With r2SCAN+rVV10, we obtain for a WS2 multilayer of 6 layers stacked AbA CaC AbA BcB CaC AbA (site order: bottom to top, uppercase = anion) (remark: not checked against measurements) a share of the valence band maximum on layer 6 from the bottom of 14 %, a conduction band minimum relative to the vacuum above (at 0.53 of the way from Γ to K) of -4.230 eV, a share of the conduction band minimum on layer 1 from the bottom of 13 %, a share of the conduction band minimum on layer 2 from the bottom of 41 %, a share of the conduction band minimum on layer 3 from the bottom of 30 % and a share of the conduction band minimum on layer 4 from the bottom of 12 %.